Simulation summary

Task: estimate the optB86b-vdW on r2SCAN geometries result for Mo dissolved in dinickel silicide (Pnma) (rich limits set by the pure elements or spontaneous vacancies, ignoring other compounds) (remark: the same calculation in r2SCAN missed its lab check).
Answer: equilibrium activation energy for diffusion by the Ni vacancy mechanism, relative to its most stable site (Ni-rich limit) 2.81 eV and activation energy for Ni-vacancy-mediated diffusion at equilibrium under Si-rich conditions, referenced to the most stable site 2.00 eV

Task: estimate the PBEsol on r2SCAN geometries result for Cu dissolved in nickel disilicide (Fm-3m) (rich limits set by the pure elements or spontaneous vacancies, ignoring other compounds) (remark: the same calculation in r2SCAN missed its lab check; this route is in doubt).
Answer: equilibrium activation energy for diffusion by the Ni vacancy mechanism, relative to its most stable site (Ni-rich limit) 8.39 eV and activation energy for Ni-vacancy-mediated diffusion at equilibrium under Si-rich conditions, referenced to the most stable site 5.00 eV